Calculated properties

Mg4Se3S [R3m] | r²SCAN+rVV10 | highest piezoelectric coupling k² for thickness-longitudinal vibration 1.8 % | maximum longitudinal piezoelectric strain coefficient 5.6 pC/N | maximum longitudinal piezoelectric stress coefficient 0.31 C m⁻² | highest e31,f of a substrate-clamped film 0.27 C m⁻² | maximum longitudinal piezoelectric voltage coefficient 92.9 mV m/N | maximum energy harvesting figure of merit e31,f²/ε 1.3 GPa
zinc-blende MgS | DFT (r2SCAN) | highest piezoelectric coupling k² for thickness-longitudinal vibration 2.1 % | maximum longitudinal piezoelectric strain coefficient 5.4 pC/N | maximum longitudinal piezoelectric stress coefficient 0.35 C m⁻² | highest e31,f of a substrate-clamped film 0.31 C m⁻² | maximum longitudinal piezoelectric voltage coefficient 93.4 mV m/N | maximum energy harvesting figure of merit e31,f²/ε 1.6 GPa